Computed values

Q: What does r2SCAN+rVV10 give for the band of the N-C stretch of CH3 bonded to N (mixed with the C-C stretch of CH3 bonded to C; rock of CH3 bonded to C; 4 modes per cell) at the reacting site after the step Hf(NEtMe)4 → Hf(NEtMe)3* + NEtMe* on bare α-quartz SiO2(0001), closed by siloxane bridges (1.4 nm² cell) (remark: such values missed their lab check in r2SCAN+rVV10; the product may have lower forms)?
A: The intensity-weighted mean harmonic frequency is 1000 cm-1.

Q: What does DFT (PBEsol) give for the band of the Si-H stretch of SiH bonded to three Si (one mode per cell) at the reacting site before the step N-H* + SiMe3(NMe2) → N-SiMe3* + HNMe2 on Si(100)-(2×1) surface made up of H–Si–Si–NH2 dimers with all NH2 groups on one side of the row (slab model with a cell area of 1.2 nm²)?
A: The ω_harm is 2062 cm-1.